r²SCAN+rVV10 on r²SCAN geometries predicts that an extra rhodium atom in amorphous hydrogenated silicon carbide (a-SiC:H) with H content of 42% (mean over the most stable site of each cell) (remark: not checked against measurements; the glass is a bond-switching model; charge or spin leaves the guest in some cells; a charge between them is left out, as it didn't stay on the guest; inside a band) has a transition level ε(+3/+1) measured from the VBM of -0.60 eV.
DFT-HSE06 predicts that P on Si's site in α-quartz SiO2 (space group P3221) (net spin 0 μB at charge +1 and 1 μB at charge 0) (remark: one charge is never the lowest (negative U)) has a transition level ε(+1/0) measured from the VBM of 6.42 eV and a transition level ε(+1/0) measured down from the CBM of 1.40 eV.